ClEu2H3 [P-3m1] | DFT-r2SCAN | europium 5d occupation number per atom: 1.3 | Eu 5d-band center vs. VBM (occupied states): -5.23 eV | europium 4f occupation number per atom: 6.9 | Eu 4f-band center vs. VBM (occupied states): -0.90 eV | hydrogen 1s occupation number per atom: 1.1 | H 1s-band center vs. VBM (occupied states): -5.01 eV
Tl3Ce3FeSe8 [R-3m] | r2SCAN+rVV10 | magnetic moment: 0.0 μB per atom
CeK2Se4Y [P2/m] | r2SCAN+rVV10 | distance to the convex hull: 6 meV atom⁻¹ | cohesive energy per atom: 4.71 eV/atom | density: 4.33 g/cc
CoRh2Ta [P4/mmm] | DFT-r2SCAN | magnetic moment: 0.4 μB per atom
Ba3Pt2Sn4 [C2/m], 119Sn Mössbauer spectrum | DFT-r2SCAN | average isomer shift relative to CaSnO3 or SnO2: 1.99 mm/s
C12H8ClN3OS [P-1] | r2SCAN with spin–orbit coupling | spin splitting ΔEVB: 0.00 meV | VB spin-splitting coefficient α: 0.00 eV Å | conduction-electron spin splitting: 0.00 meV | k-linear conduction-band spin-splitting coefficient: 0.00 eV Å
FeGeMnRh [Pmn21] | DFT-r2SCAN | second-order elastic constant C44: 98.1 GPa | second-order elastic constant C55: 105 GPa | second-order elastic constant C66: 41.6 GPa
BrCl2Na3 [P-3m1] | DFT-r2SCAN | valence-band hole effective mass within the ab plane: 1.7 m₀
Ba2Rh2In [Immm] | DFT-r2SCAN | electric field gradient Vzz at Ba: -13.7 ×10²¹ V/m² | asymmetry parameter of the electric field gradient at Ba: 0.42 | Ba NQCC (absolute value): 78.2 MHz | Ba NQR frequency ν_NQR (highest line): 40.3 MHz | electric field gradient Vzz at Rh: -6.17 ×10²¹ V/m² | asymmetry parameter of the electric field gradient at Rh: 0.31
KCeCoF6 [P-31c] | r2SCAN+U | volume per atom: 18 Å3/atom
PdTe2Zr [P3m1] | DFT-HSE06 | computed Eg^dir: 1.15 eV | computed band gap including spin-orbit coupling: 0.46 eV | computed lowest direct bandgap including spin-orbit interaction: 1.09 eV
CoPd2Sn4 [R-3m] | DFT-r2SCAN | average Co Bader charge: -0.20 e | average Pd Bader charge: -0.76 e | average Sn Bader charge: 0.43 e
CuTe2V [P21/m] | DFT-r2SCAN | compression modulus: 56 GPa
HfRh8 [I4/mmm] | DFT-r2SCAN | unscreened intraband plasma energy: 4.65 eV | lowest principal unscreened plasma frequency: 4.35 eV | first (lowest) plasmon energy: 9.96 eV | LSPR quality factor −ε′/ε″ (λ = 633 nm): 0.83 | solar absorptance of an opaque sample: 24 % | luminous transmittance of a 10 nm thick film: 16 %
Ag6GaIn5 [Immm] | DFT-r2SCAN | optical reflectivity R at 450 nm: 79 % | optical reflectivity R at 550 nm: 71 % | optical reflectivity R at 633 nm: 77 % | optical reflectivity R at 650 nm: 78 %
Br2CdCl6Ga2 [P-3] | r2SCAN+rVV10 | Br 4p-band center vs. VBM (occupied states): -1.36 eV | chlorine 3p occupation number per atom: 5.5 | Cl 3p-band center vs. VBM (occupied states): -2.90 eV